crystal, symmetry, system, theory, remark, result
PtSi, "Pnma, No. 62", off-center F on the Pt site, RPBE + defect scattering theory, "not checked against measurements; the crystal distorts easily, so it may depend on the cell", residual resistivity in the dilute limit (averaged over directions) 27.2 μΩ cm per at.%
the aqueous oxidation of the Si-Si bond of Si(SiH3)(OH)F-SiH3 (a cluster model of silicon) by peracetic acid, -, "3 further explicit waters, etchant at 1 mol/L, multistep oxidation", ωB97M-V/SMD//B3LYP-D4, this method missed its lab check, gas-phase electronic part of the Gibbs energy barrier at 25 °C 9.1 kJ/mol; continuum solvation part of the Gibbs energy barrier at 25 °C -8.8 kJ/mol; zero-point part of the Gibbs energy barrier at 25 °C 5.4 kJ/mol; thermal enthalpy part of the Gibbs energy barrier at 25 °C -2.0 kJ/mol; entropic (-TΔS) part of the Gibbs energy barrier at 25 °C 57.8 kJ/mol
gas-phase reaction Hf(CH3)2Cp2 + cyclo[NHSiH2NHSiH2] → Hf(cyclo[NSiH2NHSiH2])(CH3)2Cp + CpH, -, second reactant: a molecular model of a silazane ring of two Si; surface modeled: silicon nitride, r2SCAN-D4//ωB97X-D3(BJ), not checked against measurements; a structure keeps a stray imaginary mode, "activation enthalpy at 298 K (from separated reactants, singlet path) 106.2 kJ/mol"
amorphous InGaZnO4 (cooled at 3 K/ps), -, "H atom (of a hydroxyl; nearest O at 1.018 and 1.67 Å; its O has Ga at 1.93 Å (which has 4 O), In at 2.25 Å (5 O), Zn at 2.27 Å (4 O)) at interstitial H (charge -1; as a hydroxyl; nearest metals Zn at 2.4 Å, Ga at 2.5 Å, In at 2.6 Å, In at 2.7 Å and Zn at 3.0 Å)", HSE06 on r2SCAN geometries, "such values missed their lab check, which had only other elements; a learned potential made the glass; it may ionize in a larger cell; metals trap two of the electrons, and in HSE06 such forms are almost never as stable as charge +1; includes a lasting rearrangement of the glass", quadrupole coupling C_Q of ²H 0.160 MHz; field-gradient asymmetry η 0.04
the aqueous cleavage of the Hf-N bond of Hf(OH)3-NH2 (a cluster model of the oxidised surface of a nitride of Hf) by OH⁻, -, "3 further explicit waters, etchant at 1 mol/L, hydrolysis", DLPNO-CCSD(T)/CBS//B3LYP-D4 plus ωB97M-V/SMD solvation, "this method missed its lab check; the metal has fewer neighbors than in many solids, so may react far more easily than its film; the metal may hold too few waters; ωB97M-V's barriers on metals are below measured ones", "Gibbs energy barrier at 25 °C (largest rise from the reactants or any minimum reached first) 50.1 kJ/mol; log10 of the Eyring rate per bond in s⁻¹ (25 °C, 1 mol/L of etchant) 4.0"
gas-phase reaction SiF4(OMe2) → SiF4 + Me2O, -, -, PBE0-D3(BJ), a ligand is only loosely held, Si-O distance to the leaving ligand in the reactant 2.695 Å; total Wiberg-Mayer bond order to the leaving ligand 0.08; Bader charge on the leaving ligand in the reactant 0.02 e; electronic dissociation energy to unrelaxed fragments 31 kJ/mol
aqueous reaction with reactants Si(OH)(NH₂)(SiH₃)₂ and H₂O₂ and products Si(OH)(NH₂)(SiH₃)(OSiH₃) and H₂O, -, "undissociated species, c = 1 mol/L, pure H2O as implicit solvent only", ωB97M-V/SMD//B3LYP-D4, checked against only a few measurements, Gibbs energy of reaction at 25 °C -539.5 kJ/mol; electronic energy of reaction -556.1 kJ/mol
beta-Ga₂O₃, -, "Li on the Ga site, Ga site, CN = 4 (O), d_avg = 1.84 Å, M = 3 μB (q = +1), 2 μB (q = 0), metastable at q = 0", r²SCAN, the spin is unsure; such values missed their lab check, "effective phonon energy (charge +1, along the +1/0 configuration coordinate) 33 meV; relaxation energy (charge 0, from the geometry of charge +1) 0.70 eV; Huang Rhys factor (charge 0, from the geometry of charge +1) 16; effective phonon energy (charge 0, along the +1/0 configuration coordinate) 33 meV; emission width at 0 K (electron capture at charge +1) 0.43 eV"